Calculated properties

We ran r2SCAN+D3(BJ) on BiTaSe4 (space group C2/m) (remark: doubtful: the result may have an error that comes from the set-up or the analysis) and found that its mean distance between the Se site and its first-shell neighbors is 2.675 Å.
When IrSnSe$_{4}$ (iridium tin selenide) (space group P2/m, no. 10) is calculated with r2SCAN+D3(BJ), the mean distance between the Se site and its first-shell neighbors is 2.586 Å.
We ran HSE06+D3 on C6H6Se4 (space group P21) and found that its mean distance between the Se site and its first-shell neighbors is 1.865 Å.
We ran r2SCAN+rVV10 on PbSnSe$_{2}$ (lead tin selenide) (space group P2$_{1}$/m, no. 11) and found that its mean distance between the Se site and its first-shell neighbors is 2.945 Å.
When Pd2PtCd2Se8 (space group C2/m) is calculated with DFT-r2SCAN, the mean distance between the Se site and its first-shell neighbors is 2.609 Å.
When KBi$_{2}$NbSe$_{6}$ (potassium bismuth niobium selenide) (space group C2/m, no. 12) is calculated with DFT-PBEsol, the mean distance between the Se site and its first-shell neighbors is 3.029 Å.
We ran DFT-r2SCAN on CdGa4Se7 (space group C2/c) and found that its mean distance between the Se site and its first-shell neighbors is 2.418 Å.
We ran DFT-HSE06 on SrY$_{2}$Se$_{4}$ (strontium yttrium selenide) (space group P2/m, no. 10) and found that its mean distance between the Se site and its first-shell neighbors is 2.948 Å.
When Fe2Ga2Se5 (space group P-3m1) (on the lattice of Fe2Ga2S5) is calculated with r2SCAN+rVV10 (remark: doubtful), the mean distance between the Se site and its first-shell neighbors is 2.449 Å.
When C$_{13}$H$_{10}$N$_{4}$Se$_{5}$ (space group C2, no. 5) is calculated with r2SCAN+D3(BJ) (remark: doubtful: the cells may differ in a second way, such as a distortion that only some of them made, so their differences needn't come from the stated change), the mean distance between the Se site and its first-shell neighbors is 1.898 Å.
We ran DFT-r2SCAN on TaNbSe5 (space group Pm) and found that its mean distance between the Se site and its first-shell neighbors is 2.545 Å.